| crystal | case | theory | remark | result |
|---|---|---|---|---|
| a Ga dangling bond (backed by three N) with Zn in place of the Ga near the interface of SiO2 on the polar faces of GaN | 0.6 Å into the GaN from interface 1, the Ga face, (0001), of GaN against SiO2 | HSE06 hybrid DFT | one site in one model | total spin magnetization in charge state 0 0.00 Bohr magnetons; shortest interatomic distance from the Zn atom to a bonded neighbour, N, charge state 0 1.948 Å; IAO partial charge on Zn (charge state 0) 1.46 e |
| aqueous oxidation of the Si-Si bond of SiH2(NH2)-SiH3 (a cluster model of silicon-rich nitride) by peracetic acid | microsolvated by 3 additional H2O, c(etchant) = 1 mol/L, oxidation in multiple steps | PBE0-D3(BJ)/SMD//B3LYP-D4 | this method missed its lab check; probably overstates the barrier, as another protonated group would leave first | ΔG‡(25 °C, largest rise from reactants or any earlier minimum) 29.7 kJ/mol; log₁₀(k_TST/s⁻¹) per bond (25 °C, [etchant] = 1 M) 7.6 |
| reaction Cu(hfac)2* → Cu(hfac)* + hfac* on Al/Cu-terminated θ-CuAl2(101) | hfac: hexafluoroacetylacetonate | harmonic transition-state theory on rev-vdW-DF2 | this method missed its lab check on barriers; the program warned about an electronic state; it probably has a faster way to split; no saddle was found on the path; further bonds break past the saddle | log10 of the reactive uptake coefficient per gas-surface collision at T = 300 °C 0.0 |
| polar Pca2₁ HfO₂ containing La on 6.25% of cation sites together with compensating O-site vacancies on 1.56% of O sites | epitaxial constraint: polar phase (111), biaxial strain -3%, orientation of lowest energy for this phase, 1 SQS, Hf₃₀La₂O₆₃ | HSE06 on r²SCAN+rVV10 geometries | not checked against measurements | calculated bandgap (counting any defect levels) 5.26 eV |